Calculated properties

Q: What does DFT-r2SCAN give for Ba4SrSb3O12 [Im-3m]?
A: The computed band gap is 0.00 eV.

Task: estimate the DFT-HSE06 result for K2Mo3O10 [C2/c].
Answer: computed band gap 4.85 eV

Task: estimate the DFT-HSE06 result for Rb2Ag2HfSe4 [C222].
Answer: computed band gap 2.56 eV

Q: What does DFT-HSE06 give for FeCoAlSi [Pmmm, orthorhombic]?
A: The computed band gap is 0.00 eV.

Q: What does DFT-HSE06 give for Au4SnGe [P-1]?
A: The computed band gap is 0.00 eV.

Task: estimate the DFT-r2SCAN result for ScMn4Al8 [I4/mmm, tetragonal].
Answer: computed band gap 0.00 eV

Experimentally, PdSe2 (distorted pyrite-type orthorhombic, Pbca) has a band gap of 0.4 eV.
Task: estimate the DFT-HSE06 result for PdSe2 [C2/m, monoclinic].
Answer: computed band gap 0.00 eV

Q: What does r²SCAN+U give for CaYV2O6 [Pc, monoclinic]?
A: The computed band gap is 0.73 eV.

Q: What does DFT-HSE06 give for HgC3NH4Br2 [P-1, triclinic]?
A: The computed band gap is 3.70 eV.

Task: estimate the DFT-HSE06 result for Na3BaAs2 [Immm, orthorhombic].
Answer: computed band gap 1.46 eV

Task: estimate the DFT-HSE06 result for CaMgGeCl6 [P42nm].
Answer: computed band gap 4.75 eV

Task: estimate the DFT-HSE06 result for KNa2Ni2O4 [P21/c, monoclinic].
Answer: computed band gap 2.24 eV

Q: What does DFT-HSE06 give for AmCd3P3 [P63/mmc, hexagonal]?
A: The computed band gap is 0.00 eV.

Task: estimate the DFT-HSE06 result for Tl4Ta2Se11 [P-1, triclinic].
Answer: computed band gap 1.63 eV

Task: estimate the DFT-HSE06 result for Ag2ZnSbS4 [I-4, tetragonal].
Answer: computed band gap 0.00 eV

Q: What does DFT-HSE06 give for FrRbTeF6 [P3, trigonal]?
A: The computed band gap is 6.17 eV.

Q: What does r²SCAN+U+rVV10 give for Tl3VBr7 [C2, monoclinic]?
A: The computed band gap is 0.00 eV.

Task: estimate the r²SCAN+rVV10 result for Ba6AuBi2I3 [C2/m, monoclinic].
Answer: computed band gap 0.06 eV

Task: estimate the r²SCAN+rVV10 result for RbAg3HfSe4 [P-43m, cubic].
Answer: computed band gap 1.43 eV

Q: What does DFT-HSE06 give for Ba2AgN [R3m, rhombohedral]?
A: The computed band gap is 0.81 eV.

Task: estimate the DFT-HSE06 result for Fr2NpBr6 [Fm-3m, cubic].
Answer: computed band gap 3.26 eV

Task: estimate the DFT-r2SCAN result for MgPd2Pt [P4/mmm, tetragonal].
Answer: computed band gap 0.00 eV

Task: estimate the DFT-HSE06 result for CaC2O4·3H2O [P-1].
Answer: computed band gap 5.44 eV

Q: What does DFT-HSE06 give for Pb4AsPCl2 [P2/m, monoclinic]?
A: The computed band gap is 0.00 eV.

Task: estimate the DFT-HSE06 result for BiSbSeBr [R-3m, rhombohedral].
Answer: computed band gap 0.47 eV

Q: What does DFT-HSE06 give for Pd7Au3In [P1, triclinic]?
A: The computed band gap is 0.00 eV.

Q: What does DFT-r2SCAN give for Na2GePoO6 [P-31c]?
A: The computed band gap is 1.90 eV.

Task: estimate the DFT-HSE06 result for Cs2K3AuP2 [P63/mmc, hexagonal].
Answer: computed band gap 1.04 eV

Task: estimate the DFT-r2SCAN result for K4MgU3O12 [Im-3m, cubic].
Answer: computed band gap 2.45 eV

Task: estimate the DFT-HSE06 result for K2C2 [I41/acd].
Answer: computed band gap 4.52 eV

Q: What does DFT-HSE06 give for Pd5Pt [P-6m2, hexagonal]?
A: The computed band gap is 0.00 eV.

Q: What does DFT-HSE06 give for C10H16ClNO4 [P21/m, monoclinic]?
A: The computed band gap is 5.20 eV.